Calculated properties

RPBE run on α-germanium(II) telluride (11-20), slab thickness = 4.2 Å finished: conduction band minimum below the vacuum level = 3.91 eV [measured: GeTe (R3m): electron affinity 4.2 eV (2e+20 carriers per cm³, from Al-Al2O3-GeTe junction, tunnelling)]
r2SCAN run on rutile germanium(IV) oxide (100), slab thickness = 6.6 Å finished: surface formation energy = 1.22 J/m2
LDA run on rhombohedral Ga₂Al₂PAs₃ in #160, Zn_Ga (next to 3 As and 1 P), 1 of 8 replaced finished: theoretical widest gap in the density of states around E_F = 1.023 eV, theoretical energy separation between the highest filled and lowest empty states = 0.000 eV
r2SCAN run on rutile MgF2 in P42/mnm, (001) surface, 4.5 Å film finished: conduction band minimum below the vacuum level = 1.37 eV